Ti(NH)F3 adsorbed on N/Ti-terminated TiN(100)
functional: rev-vdW-DF2
minimum adsorbate–surface Ti–N distance: 1.91 Å
minimum Ti(ads)-Ti(surf) bond distance: 2.81 Å
minimum adsorbate–surface F–Ti distance: 2.06 Å
minimum adsorbate–surface N–Ti distance: 2.04 Å
max. Ti-F bond length (adsorbate): 2.04 Å
titanium–nitrogen bond length in the adsorbate: 1.84 Å

the aqueous conversion of [Cu(C6H5N3)(H2O)5]²⁺ (octahedral, doublet, ligand bound by 1 ring N, protonated at ring N) to [Cu(C6H5N3)(H2O)4]²⁺ (square pyramidal, doublet, ligand bound by 1 ring N, protonated at ring N), balanced by liquid water; ligand, in any protonation state: benzotriazole
functional: PBE0-D3(BJ)/SMD//B3LYP-D4 with no outer waters
remark: not checked against measurements; a structure keeps a stray imaginary mode
standard ΔG at 25 °C: 2.4 kJ/mol

substitutional Se on the S site in freestanding 1T-ZrS₂ monolayer
functional: HSE06
remark: a lower bound, as the guest's own compounds aren't counted; not checked against measurements
E_form (neutral, Zr-rich, solid Se reservoir): -2.35 eV
E_form (neutral, S-rich, solid Se reservoir): 0.30 eV

cleavage of the Si–N bond by H₃PO₄ in water for the Si(OH)₃-NHBH₂ cluster model of SiBN, 1 M etchant, 3 more waters treated explicitly, associative channel, distinct from the lowest-lying path found
functional: PBE0-D3(BJ)/SMD//B3LYP-D4
remark: this method missed its lab check; ωB97M-V's Si-N barriers are far below those from measured etch rates
free energy of activation ΔG_act (25 °C, max. rise from reactants or any prior minimum): 97.8 kJ/mol

gas-phase ion-pair formation e⁻ + Ir(acac)(C4H6) → Ir(C4H6)⁺ + acac⁻ + e⁻, acac: acetylacetonato, ligand: butadiene
functional: ωB97M-V//ωB97X-D3(BJ)
remark: not checked against measurements
0 K thermochemical threshold energy: 8.67 eV

the aqueous reaction HF + H10N6OSi4 (SMILES O[Si]12N[SiH]3N[SiH](N[SiH](N3)N1)N2) → H11FN6OSi4 (SMILES N[SiH]1N[SiH]2N[SiH](N1)N[Si](O)(F)N2), undissociated molecules at 1 mol/L in pure water, no explicit solvent
functional: DLPNO-CCSD(T)/CBS//B3LYP-D4 plus ωB97M-V/SMD solvation
remark: checked against only a few measurements; the continuum hydrates HF too weakly
reaction free energy at 25 °C: -124.2 kJ/mol

Si–Ge bond oxidation in Si(GeH₃)₂F-GeH₃ (SiGe model cluster) by aqueous HO₂⁻, multistep oxidation in 1 M etchant with 3 extra explicit solvent waters
functional: LC-ωPBE-D3(BJ)/SMD//B3LYP-D4
remark: this method missed its lab check; rough, as its top isn't a saddle; ωB97M-V's barriers for Ge and SiGe are far above those from measured etch rates
Gibbs free energy of activation ΔG‡ at 25 °C for the greatest climb from the reactants or any previously reached minimum (whether or not on the path): 46.5 kJ/mol
log10 of the per-bond transition state theory rate in s⁻¹ at 25 °C in 1 M etchant: 4.6

Si(100)-2×1:Cl, with a single Cl on every dimer atom, reaction Cl* + SiH3Me → H* + SiH2MeCl (SiH3Me = methylsilane), at a gas pressure of 10 Pa, in a 1.18 nm² simulation cell
functional: transition-state theory on ωB97M-V//r2SCAN+rVV10
remark: r2SCAN+rVV10 missed its lab check on sticking probabilities
Arrhenius activation energy of the surface reaction starting from the adsorbed state at 250 °C: 1.52 eV
common logarithm of the forward reaction rate coefficient (per second, from the adsorbed state) at 250 °C: -3.8
log10(k_rev/s⁻¹) at 250 °C: -2.7
log10 of the reactive sticking probability at 250 °C: -17.2

amorphous In-Ga mixed oxide with a molar In-to-Ga ratio of 1:5, In atom (neighbours O at 2.06, 2.15, 2.18 and 2.24 Å; nearest metal Ga at 3.04 Å; 3.74 Å from the defect) with the most spin in its sphere at an O vacancy holding one H (charge 0; as H on metal; the missing O was bonded to 3 Ga; nearest metals Ga at 1.8 Å, Ga at 2.1 Å, Ga at 2.3 Å, Ga at 3.2 Å and Ga at 3.3 Å)
functional: HSE06 on r2SCAN geometries
remark: not checked against measurements; a learned potential made the glass; it may ionize in a larger cell; this method's Ga and In couplings were 30 to 70% too small in two measured radicals; the isotropic part lacks core polarization; this form is never the stable one in HSE06
¹¹⁵In Fermi contact hyperfine coupling: 3005 MHz
¹¹⁵In HFCC (smallest-magnitude principal component): 2934 MHz
intermediate-magnitude principal value of the ¹¹⁵In hyperfine tensor: 2944 MHz
¹¹⁵In A-tensor principal value (largest by absolute value): 3137 MHz

a-Si₃N₄ slab terminated by NH₂ (4.3 nm⁻²) and NH (4.3 nm⁻²), reaction N-H* + ZrCp(NMe2)3 → N-Zr(C5H5)(NMe2)2* + HNMe2 (ZrCp(NMe2)3 = (cyclopentadienyl)tris(dimethylamido)zirconium), simulation cell cross-section 1.16 nm²
functional: rev-vdW-DF2//r2SCAN+rVV10
remark: not checked against measurements; its edge-sharing tetrahedra may be unusually reactive; one patch of a glass that a learned potential made; the slab has a lower form
reaction energy from the separated reactants to the adsorbed products: -0.87 eV
ΔE_rxn (separated reactants → separated products): -0.72 eV
E_des of the gaseous product: 0.16 eV

amorphous SiO₂ surface bearing 4.1 OH groups per nm², reaction O-SiMe(OMe)2* + H2O → O-SiMe(OH)(OMe)* + MeOH (co-reactant's ligand exchange; following O-H* + SiMe(OMe)3 → O-SiMe(OMe)2* + MeOH; the grafted Si is bonded to one O of the surface), periodic surface cell, 1.45 nm²
functional: transition-state theory on ωB97M-V//r2SCAN+rVV10 with a CCSD(T) cluster correction
remark: r2SCAN+rVV10 missed its lab check on barriers; one patch of a glass that a learned potential made
log10 of the number of barrier crossings per second per free site from the gas at 1 Torr, 100 °C: -9.1
log10 of the number of barrier crossings per second per free site from the gas at 1 Torr, 200 °C: -7.0
log10 of the number of barrier crossings per second per free site from the gas at 1 Torr, 300 °C: -5.6
log10 of the number of barrier crossings per second per free site from the gas at 1 Torr, 400 °C: -4.7
log k (base 10, s⁻¹) referenced to the adsorbed state, T = 100 °C: -4.0
log k (base 10, s⁻¹) referenced to the adsorbed state, T = 200 °C: -0.8

amorphous InGaZnO4 (cooled at 3 K/ps), O atom (bonded to 1 Ga and 2 Zn; to 1 In, 1 Ga and 2 Zn without the defect; 2.64 Å from the defect) at interstitial H (charge -1; as a hydroxyl; nearest metals Zn at 2.3 Å, Zn at 2.5 Å, In at 2.6 Å, In at 2.6 Å and Ga at 3.0 Å)
functional: r2SCAN
remark: not checked against measurements; a learned potential made the glass; it may ionize in a larger cell; metals trap two of the electrons, and in HSE06 such forms are almost never as stable as charge +1; without the cell's charged background, about 0.2 eV higher per unit of positive charge; with the core hole its sign may differ
initial-state O 1s core-level shift (CLS) from the mean O binding energy in the defect-free film: -0.20 eV
ΔE_B(O 1s, initial state) with respect to the same site in the defect-free cell: -0.19 eV